Simulation summary

HSE06 on r2SCAN geometries predicts that a metal with a share of the trapped electrons at interstitial H (charge -1; with two electrons trapped on metals) in a-In-Ga-O (cation ratio In:Ga = 1:2) (remark: such values missed their lab check, which had only other elements; a learned potential made the glass; some sites may ionize in a larger cell; some sites aren't minima in HSE06; most sites include a lasting rearrangement of the glass; most sites are probably less stable than at charge +1) has a size of the quadrupole coupling C_Q of ¹¹⁵In (mean over the 10 sites where it's bonded to 5 O) of 266 MHz.
HSE06 on r2SCAN geometries gives a Ga atom (bonded to 5 O; 3.77 Å from the defect) at interstitial H (charge -1; as H on metal; nearest metals Zn at 1.7 Å, Zn at 2.0 Å, In at 2.4 Å, In at 2.8 Å and Ga at 3.6 Å) in amorphous InGaZnO_x (In/Ga/Zn molar ratio 2/3/1) (remark: such values missed their lab check; a learned potential made the glass; usually not the lowest form at this charge; includes a lasting rearrangement of the glass) a quadrupole coupling C_Q of ⁷¹Ga of -13.4 MHz.
r2SCAN ΔSCF on r2SCAN+rVV10 geometries predicts that a C atom (bonded to 3 H and C; one of 4 alike) of intact adsorbed SiH2(NEt2)2 on Ru(0001), with a full layer of H in fcc hollows (coverage 0.63 per nm²) (remark: its lab check passed, but had no case like this; at best metastable, as a reacted form is lower) has a core-level C 1s binding energy (from the Fermi level, calibrated to one measured line) of 284.64 eV.
optB86b-vdW on r2SCAN geometries gives rhodium impurity atoms dissolved in orthorhombic MoN (Pnma) (element-rich limits at μi = μi(pure element) or where a vacancy formation energy reaches zero, other compounds neglected) (remark: not checked against measurements; the perfect host can distort, which makes this less sure; this route is in doubt) an equilibrium activation energy of diffusion as an interstitial, from its most stable site (Mo-rich) of 6.75 eV and an equilibrium activation energy of diffusion as an interstitial, from its most stable site (N-rich) of 7.82 eV.
r2SCAN+rVV10 predicts that the reaction Si-Si + HBr → Si-Br + H-Si of one molecule with one Si-Si bond in amorphous SiOₓ with x = 1.75 (modelled as Si40O70) (at one 2.37 Å bond picked for a low transition state, with the attacked Si bonded to 3 O and 1 Si, and the leaving Si to 3 O and 1 Si at angles of 107°, 110° and 112° to the bond, at the transition state) (remark: the glass is a bond-switching model; other bonds change too) has a Bader charge of the attacked Si of 3.02 e, a Bader charge of the leaving Si of 2.85 e, a Bader charge of the molecule's Br of -0.45 e and a Bader charge of the transferred H of -0.55 e.
LAK with a full core hole on r2SCAN geometries gives the O atom (of those within 4 Å) whose 1s level changes most at an O vacancy (charge +2) in a-In-Zn-O (cation ratio In:Zn = 1:2) (remark: such values missed their lab check; a learned potential made the glass; some sites aren't minima in HSE06; some sites include a lasting rearrangement of the glass) a shift of the centroid of the O K-edge absorption (relative to the same atom without the defect, mean over the 10 sites where it's bonded to 1 In and 3 Zn) of -0.23 eV and a shift of the centroid of the O K-edge absorption (relative to the same atom without the defect, mean over the 5 sites where it's bonded to 4 Zn) of -0.15 eV.
DD-r2SCAN gives a C_i-Ti_Si pair in 4H-SiC (P63mc) (lowest-energy configuration for each charge state) (remark: not checked against measurements) a relaxation volume (charge 0) of 15.4 Å³, a slope of the formation energy with tensile biaxial strain in the (001) plane (charge 0) of -558 meV/%, a slope of the formation energy with tensile strain under uniaxial stress along [100] (charge 0, minimum over orientations) of -272 meV/% and a slope of the formation energy with tensile strain under uniaxial stress along [100] (charge 0, maximum over orientations) of -124 meV/%.
r2SCAN+rVV10//rev-vdW-DF2 predicts that the reaction IrO(EtCp)* → IrO* + (EtCp)* on Ir(100) (remark: this method puts whole depositions too far uphill; an adsorbate's ring lies on the surface, and has nearly left its metal) has a reaction energy (each species adsorbed separately) of -1.43 eV.
r2SCAN on HSE06 geometries gives the point defect Re_Si in α-quartz SiO2 (charge +1, spin 1, about C2 symmetry, nucleus: O with 2 Si at 1.60 to 1.62 Å, 3.52 Å from the atom with the most spin, mean of 2 alike) a quadrupole coupling eQVzz/h of ¹⁷O of -5.00 MHz and a net spin on the atom (in its Voronoi cell) of 0.002 electrons.
PBEsol on r2SCAN geometries gives an extra W atom in amorphous SiO2 (charge 0, mean over cells) (remark: not checked against measurements; a learned potential made the glass; an electronic state is unsure; a lower path may be missing) a barrier to migrate 10 Å from its lowest site of 2.92 eV.
LDA on r2SCAN+rVV10 geometries predicts that a free-standing (011) film of 8 cation layers cut from monoclinic (P21/c) Hf0.5Zr0.5O2 (Hf and Zr in alternate planes, with 3 NH3 taken up on each face per 38 Å² cell) (remark: not checked against measurements; sensitive to the arrangement of H) has a magnitude of the difference between its faces' vacuum levels of 0.11 eV.
r2SCAN+rVV10 gives a neutral Ga atom on Si's site in clean Si(001)-(2×1) under −3.0% biaxial strain (2.22 nm² simulation cell) (remark: this method missed its lab check; may include the trapping of the dopant's carrier) a segregation energy from the ninth atomic layer to the sixth atomic layer (negative if favourable) of -0.03 eV.
HSE06 on r2SCAN geometries gives an O atom (bonded to 3 Ga; 3.75 Å from the defect) at interstitial H (charge -1; as a hydroxyl; nearest metals Ga at 2.3 Å, In at 2.6 Å, In at 2.7 Å, Ga at 2.7 Å and Ga at 2.7 Å) in a-In-Ga-O (cation ratio In:Ga = 1:1) (remark: such values missed their lab check; a learned potential made the glass; metals trap two of the electrons, and in HSE06 such forms are almost never as stable as charge +1; includes a lasting rearrangement of the glass) a quadrupole coupling C_Q of ¹⁷O of 5.44 MHz.
DFT (r2SCAN) gives monoclinic (P21/c) Hf0.5Zr0.5O2 with Mg on 6.25% of the cation sites and compensating vacancies on 3.12% of the O sites (clamped to the polar phase's (111) plane at -2% biaxial strain, in its own lowest orientation, one quasi-random Hf15Zr15Mg2O62 cell) (remark: not checked against measurements; the monoclinic phase is strongly distorted) a mean static permittivity (at fixed strain) of 21.3, a static permittivity normal to the film (at fixed strain, with its long axis at about 55° to the film's normal, its twofold axis at about 55° to the film's normal and the normal within its acute angle) of 20.8, a mean optical permittivity of 4.58, a lowest principal static permittivity (at fixed strain) of 16.7, a middle principal static permittivity (at fixed strain) of 21.1 and a highest principal static permittivity (at fixed strain) of 26.2.
PBE0-D3(BJ)//ωB97X-D3(BJ) gives the reactant complex of the gas-phase abstraction Rh(EtCp)(chd) + Br → Rh(cyclo[C(CHCH3)CHCHCHCH])(chd) + HBr (doublet; chd: 1,3-cyclohexadiene) (remark: not checked against measurements) an enthalpy at 298 K relative to the separated reactants of -107.2 kJ/mol.
harmonic transition-state theory on rev-vdW-DF2 predicts that the reaction AlCl2* → AlCl* + Cl* on Al/Ru-terminated RuAl(110) (remark: this method missed its lab check on barriers) has a log10 of the forward rate constant in s⁻¹ (200 °C) of 11.2, a log10 of the forward rate constant in s⁻¹ (300 °C) of 11.4, a log10 of the forward rate constant in s⁻¹ (400 °C) of 11.6 and a log10 of the backward rate constant in s⁻¹ (300 °C, per site at unit coverages) of 10.1.